DFT results

Formula & Space group & System & Theory & Remark & Surface energy [J/m²] \\
\hline
CoCu$_5$Ni$_2$(11$\bar{2}$0) surface & R3m & 6.2 Å film & DFT-PBEsol & - & 2.26 \\
Co$_2$Fe$_3$Pd(110) surface & P4/mmm & 7.7 Å film & optB88-vdW & doubtful: it includes the strain energy of another functional's geometry & 2.38 \\
MnFe3 & P63/mmc & (0001) surface, 3.9 Å film & DFT-r2SCAN & - & 1.94 \\
InNi$_2$Sc$_2$(100) surface & P4/mbm & 7.1 Å film & PET-MAD-S 1.6 (machine-learned potential) & - & 1.59 \\
Cd2HgSe2Te & Imm2 & (100) surface, 11.0 Å film & MS2 & doubtful: it includes the strain energy of another functional's geometry & 0.24 \\
FeRh$_2$Ti$_3$(101) surface & P4/mmm & 8.4 Å film & PET-OMat-S (machine-learned potential) & - & 2.18 \\
delta′-dititanium nitride(101) surface & I4$_1$/amd & 14.9 Å film & SG4 & doubtful: it includes the strain energy of another functional's geometry & 2.69 \\
Sc3Ir2Co & P-3m1 & (10-10) surface, 7.7 Å film & DFT-r2SCAN & doubtful & 2.09 \\
NiSiZr(001) surface & P4/nmm & 19.0 Å film & PET-OMat-S (machine-learned potential) & - & 1.46 \\
AlCoCu$_2$(010) surface & C2/m & 8.1 Å film & PET-OMat-S (machine-learned potential) & - & 1.92 \\
CdNa$_2$Se$_4$Si(100) surface & I$\bar{4}$2m & 11.2 Å film & r²SCAN+rVV10 & - & 0.34 \\
AuCo$_3$Sn$_2$(10$\bar{1}$0) surface & P$\bar{3}$m1 & 14.9 Å film & DFT-HSE06 & doubtful: it includes the strain energy of another functional's geometry & 0.33 \\
P$_6$Sc$_5$Y(010) surface & C2/m & 5.6 Å film & DFT-r2SCAN & - & 1.78 \\
V2W5 & C2/m & (001) surface, 20.6 Å film & HISS & doubtful: it includes the strain energy of another functional's geometry & 4.36 \\
WPt4Cu3 & I4/mmm & (100) surface, 7.8 Å film & DFT (LDA) & doubtful: it includes the strain energy of another functional's geometry & 2.81 \\
NbNi$_2$TiZn$_2$(11$\bar{2}$0) surface & P$\bar{3}$m1 & 8.5 Å film & DFT-HSE06 & doubtful: it includes the strain energy of another functional's geometry & 2.23 \\
YPt2Cu2 & I4/mmm & (100) surface, 5.6 Å film & vdW-DF-C09 & doubtful: it includes the strain energy of another functional's geometry & 2.02 \\
MnFe4Co & P3m1 & (11-20) surface, 7.3 Å film & MEAM (force field) & - & 2.18 \\
FePt2 & P-62m & (10-10) surface, 6.4 Å film & DFT-PBEsol & - & 2.06 \\
Rh5Cu & P4/mmm & (101) surface, 7.8 Å film & DFT-HSE06 & doubtful: it includes the strain energy of another functional's geometry & 2.36 \\
AlIn$_4$Mg$_5$(101) surface & P4/mmm & 9.4 Å film & optB88-vdW & doubtful: it includes the strain energy of another functional's geometry & 0.66 \\
BCaIr(100) surface & C2/m & 7.0 Å film & DFT-HSE06 & doubtful: it includes the strain energy of another functional's geometry & 1.96 \\
Pd$_3$Ta(100) surface & Pmmn & 11.3 Å film & r²SCAN+SOC & doubtful: it includes the strain energy of another functional's geometry & 1.91 \\
cubic calcium zirconium hexafluoride(110) surface & - & 12.0 Å film & OFR2 & doubtful: it includes the strain energy of another functional's geometry & 0.57 \\